Computed values

amorphous multicomponent oxide with In, Ga and Zn cations in a mole ratio of 2:1:2, In atom (bonded to 5 O at 2.11 to 2.20 Å), melt-quench model no. 5, without defects by HSE06 on r²SCAN geometries (remark: such values missed their lab check, which had only other elements; a learned potential made the glass; the sign means little, as η is near 1) → C_Q(¹¹⁵In) 204 MHz